formula, case, method, remark, initial-state chemical shift of the O 1s binding energy from its mean in the defect-free film [eV], "ΔE_B(O 1s, initial state) with respect to the same site in the defect-free cell [eV]"
amorphous InGaZnO4 quenched at 3 K/ps, "O atom (bonded to 1 In, 1 Ga and 2 Zn; 3.07 Å from the defect) at an O vacancy (charge +2; the missing O was bonded to 1 In, 1 Ga and 2 Zn; nearest metals Zn at 2.1 Å, Zn at 2.3 Å, In at 2.5 Å, Zn at 3.0 Å and Ga at 3.1 Å)", r²SCAN, "not checked against measurements; a learned potential made the glass; includes a lasting rearrangement of the glass; without the cell's charged background, about 0.2 eV higher per unit of positive charge; with the core hole its sign may differ", 0.39, 0.04